When the reaction O-SiH(NMe2)2* + H → O-Si(NMe2)2* + H2 (hydrogen abstraction by a radical; following O-H* + SiH(NMe2)3 → O-SiH(NMe2)2* + HNMe2; the grafted Si is bonded to one O of the surface) on low-cristobalite SiO2(101) with 4.9 single silanol groups per square nanometre (A = 1.63 nm² per surface cell) is calculated with HSE06-D3(BJ)//r²SCAN+rVV10 (remark: not checked against measurements), the adsorption energy before reaction (negative if bound) is 0.06 eV, the reaction energy (from the separated reactants to the separated products) is -0.40 eV, the reaction energy (from the separated reactants to the adsorbed products, before desorption) is -0.46 eV and the desorption energy of the gaseous product is 0.06 eV.
When gaseous RhCp(chd)⁻ (doublet, rearranged, anion of: (1,3-cyclohexadiene)(cyclopentadienyl)rhodium) is calculated with ωB97X-D3(BJ) (remark: the ion is at best metastable), the shortest Rh-C distance is 2.060 Å.
When Si dangling-bond defect of the Si_2O≡Si type near the interface of Al2O3 on Si(001) (0.6 Å into the Si from interface 1, the upper (001) face of Si against Al2O3, total charge 0, reaction: Si• + HF → Si-F + H) is calculated with r²SCAN + harmonic transition-state theory (remark: one path at one site in one model; a route with other bond changes is lower; the released atom ends up bonded, not free; only H's modes are counted; no tunnelling; not checked against measurements), the kinetic isotope effect on the forward rate, hydrogen over deuterium (at 125 °C) is 4.9, the kinetic isotope effect on the forward rate, hydrogen over deuterium (at 400 °C) is 2.5, the kinetic isotope effect on the reverse rate, hydrogen over deuterium (at 125 °C) is 2.6 and the kinetic isotope effect on the reverse rate, hydrogen over deuterium (at 400 °C) is 1.8.
We ran r²SCAN + Boltzmann transport on Al-terminated C15 Al2Y(111) with a flat, clean surface (cut with its top layer 1.70 Å above the next (Y) layer, primitive surface cell) (remark: this method missed its lab check on pure metals) and found that its diffuseness 1 - p of electron scattering (share of drift momentum lost, 0 if specular) is 0.505, its added resistivity times thickness per surface of a thick film is 16.08 μΩ cm nm, its diffuseness 1 - p of electron scattering (share of drift momentum lost, 0 if specular) (before relaxation) is 0.504 and its added resistivity times thickness per surface of a thick film (if it were fully diffuse) is 31.86 μΩ cm nm.
When the initial uptake of MoO2Cl2 after the inhibitor (dimethylamino)trimethylsilane (100 Pa; a full layer wherever it stays) on Si(110), with one H on each top Si atom versus amorphous HfO2 with 6.7 OH per nm² (at 10 Pa precursor) is calculated with transition-state theory on rev-vdW-DF2//r²SCAN+rVV10 (no better than guessing on published processes) (remark: this method missed its lab check on sticking probabilities; first steps on ideal surfaces, not a film's selectivity; one patch of a glass that a learned potential made; the limits are for a further step that takes 1 s or no time; this approach missed its lab check on selectivity), the lower limit of log10 of the uptake rate on H-terminated Si(110) over that on HfO2 (250 °C) is -6.4 and the upper limit of log10 of the uptake rate on H-terminated Si(110) over that on HfO2 (250 °C) is -5.
We ran DD-PBE0 on HSE06 geometries on Ga on Zn's site next to interstitial O in InGaZnO4 (space group P2/m) (Ga and Zn ordered in rows, charge 0, spin 1/2, about C1 symmetry, nucleus: O with 2 Ga at 1.81 to 1.88 Å, part of the defect and with the most spin) (remark: this charge is never the stable one) and found that its isotropic ¹⁷O hyperfine coupling a is -55.2 MHz, its axial ¹⁷O hyperfine coupling b (A∥ = a + 2b) is -91.4 MHz and its net spin on the atom (in its Voronoi cell) is 0.550 electrons.
We ran r²SCAN with HSE06 band edges on Sn on Sr's site in cubic SrTiO3 (space group Pm-3m) (with the pure elements as reservoirs) (remark: not checked against measurements) and found that its formation energy with Fermi level in mid gap is 4.38 eV and its most stable charge with Fermi level in mid gap is 2 e.
We ran PBEsol ΔSCF on r²SCAN+rVV10 geometries on an O atom (bonded to C, and to 2 Mo of the surface; one of 2 alike) of intact adsorbed tricarbonyl(1,3-cyclohexadiene)ruthenium on adsorbate-free Mo(110) (adsorbate coverage of 0.89 per nm²) (remark: its lab check passed, but had no case like this) and found that its core-level O 1s binding energy (from the Fermi level, calibrated to one measured line) is 531.55 eV.
We ran BEEF-vdW on rescaled rev-vdW-DF2 geometries on outward diffusion of F at the Si-terminated Mo3Si(110) surface (1.5 F atoms/nm², from its most stable site up to 2.15 Å deep to that on the surface) (remark: not checked against measurements; the saddle leads to a state with a displaced host atom) and found that its overall barrier (without zero-point energy) is 0.10 eV.
We ran PBE0-D3(BJ)/SMD//B3LYP-D4 with no outer waters on the aqueous conversion of [Co(H2PO4)(H2O)5]⁺ (octahedral, quartet, ligand bound by 1 phosphoryl O, protonated at phosphoryl O ×2) to [Co(H2PO4)(H2O)4]⁺ (trigonal bipyramidal, quartet, ligand bound by 1 phosphoryl O, protonated at phosphoryl O ×2) (balanced by liquid water; ligand, in any protonation state: phosphate) (remark: not checked against measurements) and found that its standard Gibbs energy change at 25 °C is 17.7 kJ/mol.
When HNMe2 adsorbed on hydroxylated monoclinic HfO2(001), with 7.6 bridging OH per nm² (not dissociated, surface concentration 0.95E14 cm-2) is calculated with ωB97M-V//r²SCAN+rVV10 (remark: not checked against measurements), the adsorption energy (negative if bound) is -1.23 eV.
When the reaction SiCl4* → SiCl3* + Cl* on Si-terminated TaSi2(10-12) is calculated with harmonic transition-state theory on rev-vdW-DF2 (remark: this method missed its lab check on barriers), the log10 of the forward rate constant in s⁻¹ (200 °C) is 7.1, the log10 of the forward rate constant in s⁻¹ (300 °C) is 8.0, the log10 of the forward rate constant in s⁻¹ (400 °C) is 8.6, the log10 of the backward rate constant in s⁻¹ (300 °C, per site at unit coverages) is -1.1 and the log10 of the reaction probability per collision from the gas (300 °C) is -4.5.
We ran r²SCAN+rVV10 on chromium at an interstitial site (Cr_i) in tungstenite (tungsten disulfide) (space group P6_3/mmc, No. 194) (remark: a lower state may be missing) and found that its unpaired electrons (charge +2) is 4, its unpaired electrons (charge +1) is 5, its local moment on the Cr atom (charge +2, in its PAW sphere) is 3.31 μB and its local moment on the Cr atom (charge +1, in its PAW sphere) is 3.65 μB.
When aqueous [SiF4(OH)2]²⁻ (octahedral, singlet) is calculated with ωB97M-V/SMD//B3LYP-D4 with no outer waters, the HOMO energy is -9.844 eV, the LUMO energy (may be a diffuse state) is 0.996 eV, the continuum solvation energy is -916.8 kJ/mol and the dipole moment (about the center of mass) is 3.06 D.
When the gas-phase dissociative ionization e⁻ + Ge(OH)(hfac) → Ge(hfac)⁺ + OH + 2 e⁻ (hfac: hexafluoroacetylacetonato) is calculated with B2GP-PLYP-D3(BJ)//ωB97X-D3(BJ) (remark: not checked against measurements), the thermochemical threshold energy at 0 K is 10.89 eV.
When the band of the O-H stretch of OH bonded to two Al (the lower in wavenumber of 2 such; one mode per cell) at the reacting site before the step O-H* + SiCl4 → O-SiCl3* + HCl on hydroxylated α-Al2O3(0001) surface with 15.3 bridging OH groups per nm² (in-plane cell area of 1.4 nm²) is calculated with DFT-PBEsol (remark: such values missed their lab check in r2SCAN+rVV10), the harmonic wavenumber is 3674 cm-1.
When a surface Lu vacancy on Lu-terminated LuSi(010) (CrB structure) (bulk-truncated surface, most stable termination) is calculated with RPBE + transition-state theory with r²SCAN vibrations (remark: the same calculation in r2SCAN missed its lab check on pure metals' adatoms; uses lower magnetic states in which it wasn't relaxed; this ideal face wouldn't be stable in equilibrium), the log10 of the defect's own diffusion coefficient in cm²/s at 300 °C (across [001]) is -25.5, the log10 of the surface mass-transport diffusivity δD in cm³/s at 100 °C (across [001], stoichiometric crystal) is -50.4, the log10 of the surface mass-transport diffusivity δD in cm³/s at 300 °C (across [001], stoichiometric crystal) is -36.0 and the log10 of the surface mass-transport diffusivity δD in cm³/s at 400 °C (across [001], stoichiometric crystal) is -32.0.
We ran RPBE//rev-vdW-DF2 on the reaction Ru(cymene)(chd)* → Ru(cyclo[CH2CHCHCHCHCH])(cymene)* + H* on Ru(0001) (chd: 1,3-cyclohexadiene, cymene: p-cymene) (remark: this method puts whole depositions too far uphill) and found that its reaction energy (each species adsorbed separately) is -1.21 eV.
We ran r²SCAN-D4//ωB97X-D3(BJ) on the gas-phase reaction e + WOS → WS + O⁺ + 2e (remark: not checked against measurements; a ground state's spin is unsure) and found that its thermochemical threshold energy at 0 K is 21.29 eV.
When an O vacancy (charge +1; the missing O was bonded to 1 In and 2 Ga; nearest metals Ga at 1.8 Å, Ga at 2.0 Å, In at 2.3 Å, In at 3.3 Å and Ga at 3.5 Å) in amorphous In-Ga-O with In:Ga = 1:2 is calculated with DFT-r2SCAN (remark: not checked against measurements; a learned potential made the glass; it may ionize in a larger cell; this form is never the stable one in HSE06), the standard deviation of the whole ESR pattern from In, Ga and H hyperfine splittings is 104.4 mT, the standard deviation of the whole ESR pattern from In, Ga and H hyperfine splittings (without the nucleus that adds most) is 36.8 mT and the participation ratio of the spin (as a share of a cell of about 180 atoms) is 0.037.
When a Cl atom (in C3H7Cl2Si; bonded to Si; one of 2 alike) of the adsorbed product of the step N-H* + Si(nPr)Cl3 → N-Si(nPr)Cl2* + HCl on (0001) surface of β-Si3N4 with NH2 and NH coverages of 6.0 and 6.0 nm⁻² (adsorbate coverage of 0.67 per nm²) is calculated with r²SCAN+rVV10 (remark: the product may have lower forms), the bond length Cl-Si is 2.08 Å and the height above the adsorbate-free surface's top heavy atom is 2.5 Å.
We ran HSE06-D3(BJ) on r²SCAN+rVV10 geometries on a bilayer of WSSe (S-W-Se from the bottom) on MoSSe (S-Mo-Se from the bottom) midway between AbA BaB and AbA CbC stacking (anion positions in capital letters, lowest plane first, strained to remove the lattice mismatch) (remark: not checked against measurements) and found that its electrostatic potential step (vacuum above minus below) is 1495.5 mV.
We ran a collision-limit estimate on ωB97M(2)//PBE0-D3(BJ) on the gas-phase reaction [La(iBu)3]2 → 2 La(iBu)3 (remark: not checked against measurements) and found that its log10 of an upper bound on the high-pressure rate constant in s⁻¹ (200 °C) is -0.3, its log10 of an upper bound on the high-pressure rate constant in s⁻¹ (300 °C) is 3.1 and its log10 of an upper bound on the high-pressure rate constant in s⁻¹ (400 °C) is 5.6.
When Cl on O's site in amorphous In-Ga-Zn oxide (In:Ga:Zn = 10:1:1) (at an O site originally bonded to Zn at 1.97 Å, In at 2.13 Å, Ga at 2.15 Å, In at 2.21 Å, Fermi level at the conduction band minimum, against ½Cl2 and ½O2) is calculated with DFT-HSE06 (remark: a learned potential made the glass; not checked against measurements; one site in one model), the formation energy (charge +1) is 1.01 eV.
When F on O's site next to N on O's site in bixbyite In2O3 (space group Ia-3) (charge 0, C1 symmetry, local vibrational mode: the only one) is calculated with DFT-r2SCAN, the share of the mode's kinetic energy (on the defect's N) is 0.81 and the angle of the motion from a ⟨100⟩ direction (for the defect's N) is 23 degrees.
When Al0.67Sc0.33N (wurtzite), Ga content 16.7% of cation sites ((0001) film, in-plane biaxial strain +2%, a single quasi-random Al24Sc16Ga8N48 configuration) is calculated with r²SCAN+rVV10 (remark: this method missed its lab check), the electromechanical coupling kt² is 28.9 %.
We ran DFT-r2SCAN on V_O with added F near the a-SiO2/a-InGaZnO4 interface (model 2) (at a depth of 6.6 Å in amorphous InGaZnO4 from interface 1) (remark: one site in one model; a nearby site is lower; a lower state of another sort isn't counted; a lower structure may be missing; not checked against measurements) and found that its binding energy (positive if bound) relative to interstitial F 7.0 Å into the amorphous InGaZnO4 (Fermi level at the VBM of amorphous InGaZnO4) is 2.31 eV and its binding energy (positive if bound) relative to interstitial F 7.0 Å into the amorphous InGaZnO4 (Fermi level at mid-gap of amorphous InGaZnO4) is 2.85 eV.
We ran rev-vdW-DF2 on coherently strained Pd on Ir(110) (remark: the same calculation in r2SCAN+rVV10 missed its lab check on wetting) and found that its energy per atom to add monolayer 1 from the unstrained bulk metal (negative if it wets) is -0.63 eV, its energy per atom to add monolayer 2 from the unstrained bulk metal is -0.16 eV, its energy per atom to add monolayer 3 from the unstrained bulk metal is 0.08 eV, its change in surface energy from the first monolayer, against the bulk metal is -0.95 J/m², its binding energy per atom of the first monolayer against free atoms (positive if bound) is 4.65 eV and its energy per atom to bury the first monolayer under the substrate's top layer is 1.05 eV.
When tetragonal (P42/nmc) HfO2 with Sc on 12.5% of the cation sites and compensating vacancies on 3.12% of the O sites (clamped to the polar phase's (111) plane at 0% biaxial strain, in its own lowest orientation, one quasi-random Hf28Sc4O62 cell) is calculated with r²SCAN+rVV10 (remark: this method missed its lab check; the tetragonal cell is distorted, and is tetragonal only on average), the mean static permittivity (at fixed strain) is 30.8, the static permittivity normal to the film (at fixed strain, with its fourfold axis at about 55° to the film's normal) is 27.6, the lowest principal static permittivity (at fixed strain) is 19.7, the middle principal static permittivity (at fixed strain) is 32.2 and the highest principal static permittivity (at fixed strain) is 40.4.
We ran CCSD(T)//ωB97X-D3(BJ) on the S-loss channel forming WCl3⁻ in DEA to gaseous WSCl3 (remark: not checked against measurements; a large triples correction) and found that its thermochemical threshold energy at 0 K is 3.09 eV.
When the step TiHBr3* + H* → TiBr3* + H2* on the Al-terminated γ-TiAl(110) surface is calculated with rev-vdW-DF2 (remark: this method puts whole depositions too far uphill), the reaction energy (each species adsorbed separately) is 1.04 eV.
When nitrogen incorporated on the carbon sublattice (N_C) in β-silicon carbide (defects of charge +1 at 1 × 10²⁰ cm⁻³, no scattering by free electrons or holes) is calculated with HSE06 (partly with r²SCAN force constants) + T-matrix and Boltzmann transport (remark: the same calculation in r2SCAN missed its lab check on dopants that give free carriers; the defect's scattering is probably a little low; the change in the bonds probably reaches beyond the atoms calculated), the reduction of the lattice thermal conductivity at 300 K is 4.0 % and the added thermal resistivity at 300 K is 0.078 m K/kW.